Calculated properties

RhCl(PF3) adsorbed on I-precovered Rh(111) with 4.0 I atoms per nm², 1.01 nm² surface supercell by rev-vdW-DF2 → shortest bond from adsorbate Rh to surface Rh 2.55 Å, smallest bond length between Cl of the adsorbate and Rh of the surface 2.39 Å, length of the Rh–Cl bond in the adsorbed state 2.45 Å, length of the Rh–P bond in the adsorbed state 2.15 Å, length of the F–P bond in the adsorbed state 1.59 Å
the gas-phase dissociative ionization e⁻ + TeMe(SH) → TeMe + SH⁺ + 2 e⁻ by PBE0-D3(BJ)//ωB97X-D3(BJ) (remark: not checked against measurements) → thermochemical threshold at 0 K 12.60 eV
amorphous SiO2 with 4.1 OH/nm², reaction O-H* + MoCl5 → O-MoCl4* + HCl at a full inhibitor layer of methanesulfonic acid (bound by MeSO3H + OH* → CH3SO3* + H2O; 3.4 per nm²), less one molecule per cell,, 1.45 nm² surface unit cell by r²SCAN+rVV10 (remark: not checked against measurements; one patch of a glass that a learned potential made; the slab has a lower form) → reaction energy from the separated reactants to the adsorbed products 0.64 eV
gaseous SnBr2, name: tin dibromide by PBE0-D3(BJ)//ωB97X-D3(BJ) (remark: not checked against measurements) → IE_v 9.54 eV, IP_ad 9.38 eV, electron affinity (vertical) 1.49 eV, adiabatic electron affinity (AEA) 1.73 eV, vertical detachment energy of the anion 1.83 eV
BuPO3H2 adsorbed on hydroxylated monoclinic HfO2(-111), with 2.3 terminal OH and 2.3 bridging OH per nm², adsorbed as the whole molecule, 0.76 per square nanometre by r²SCAN+rVV10 (remark: at best metastable, as a reacted form is lower in r2SCAN+rVV10) → surface deformation energy 0.61 eV, deformation energy of the adsorbate 0.57 eV, interaction energy of the strained adsorbate and surface in the distortion/interaction analysis -3.84 eV, non-local van der Waals contribution to the adsorption energy -0.55 eV
bare Cu(111), F atom (bonded to C; one of 3 alike) of intact adsorbed CF3, coverage 1.14 per nm² by r²SCAN ΔSCF on r²SCAN+rVV10 geometries (remark: its lab check passed, but had no case like this) → BE(F 1s) relative to the Fermi edge with single-line experimental calibration 685.86 eV
SiIN(C(CH3)(NCH(CH3)2))(CH(CH3)2)* → SiN(C(CH3)(NCH(CH3)2))(CH(CH3)2)* + I* on Si-terminated NiSi2(111) by harmonic transition-state theory on rev-vdW-DF2 (remark: this method missed its lab check on barriers) → decadic logarithm of the forward rate coefficient in s⁻¹ at 200 °C 9.6, decadic logarithm of the forward rate coefficient in s⁻¹ at 300 °C 10.1, decadic logarithm of the forward rate coefficient in s⁻¹ at 400 °C 10.5, log10(k_rev/s⁻¹) at 300 °C, per site at unit coverages 8.0
Si(111), with one H on each top Si atom, etch step (*Si)GeI3 + HF(g) → *SiH + GeI3F(g) (HF breaking the last Ge-Si back bond), 1.15 nm² cell by transition-state theory on r²SCAN+rVV10 (remark: this method missed its lab check on barriers) → base-10 logarithm of the forward rate per unoccupied site in s⁻¹, from the gas at 1 Torr, 25 °C -29.5, base-10 logarithm of the forward rate per unoccupied site in s⁻¹, from the gas at 1 Torr, 250 °C -15.6, base-10 logarithm of the forward rate per unoccupied site in s⁻¹, from the gas at 1 Torr, 600 °C -8.1, base-10 logarithm of the forward rate constant in s⁻¹ at 25 °C, with the adsorbed state as the initial state -24.7, base-10 logarithm of the forward rate constant in s⁻¹ at 250 °C, with the adsorbed state as the initial state -9.2, base-10 logarithm of the forward rate constant in s⁻¹ at 600 °C, with the adsorbed state as the initial state -0.9